Within r2SCAN, the (331) facet of Heusler HoPd2Sn is found to have a specific surface energy of 1.3 J/m².
The (0001) facet of BaCHF2 (space group P-3) was studied in r²SCAN+rVV10, where its specific surface energy equals 0.1 J/m².
Within r²SCAN+rVV10, the (0001) facet of Ba5O4F2 (space group P-3m1) is found to have a specific surface energy of 0.4 J/m².
Within r2SCAN, the (110) facet of B2 YIr (space group Pm-3m) is found to have a specific surface energy of 1.5 J/m².
The (110) facet of CsRb2CaH5 (space group Immm) was studied in r²SCAN+rVV10 (remark: may be polar), where its specific surface energy equals 0.6 J/m².
Within r²SCAN+rVV10, the (10-10) facet of CaIn2As2 (space group P63/mmc) is found to have a specific surface energy of 0.8 J/m².
Within r2SCAN, the (10-12) facet of AlNbO3 (space group P-6m2) (remark: may be polar) is found to have a specific surface energy of 2.0 J/m².
The (104) facet of SmRh2Ge2 (space group I4/mmm) was studied in r2SCAN, where its specific surface energy equals 1.4 J/m².
Within r2SCAN, the (211) facet of Ca3InO (space group Pm-3m) is found to have a specific surface energy of 0.9 J/m².
The (100) surface of Zn6In5GaAs6Te6 (space group Pm) was studied in r²SCAN+rVV10, where its specific surface energy equals 0.4 J/m².
Within LDA, the (100) facet of ZrNi4Ge2 (space group P42/mnm) (non-spin-polarized) is found to have a specific surface energy of 2.3 J/m².
Within r²SCAN+rVV10, the (100) facet of Ba4HfBi4 (space group P-43n) (remark: may be polar) is found to have a specific surface energy of 0.6 J/m².
The (112) surface of CsNbTeO6 (space group P4122) was studied in r2SCAN, where its specific surface energy equals 1.1 J/m².
The (011) surface of Ba3SrSn2RuO10 (space group Cmc21) was studied in r2SCAN (remark: may be polar), where its specific surface energy equals 0.8 J/m².
The (11-21) facet of MnFeGe (space group P-62m) was studied in r2SCAN, where its specific surface energy equals 1.4 J/m².
The (010) surface of Rb3CrSe4 (space group Pnma) was studied in r²SCAN+rVV10, where its specific surface energy equals 0.3 J/m².